Calculated properties

CdFe₂O₄ (cadmium iron oxide) (space group Imma, orthorhombic) | PBEsol+DMFT | computed bandgap: 3.56 eV; vs experiment: CdFe2O4 (Fd-3m): band gap 2.3 eV (n-type electrode)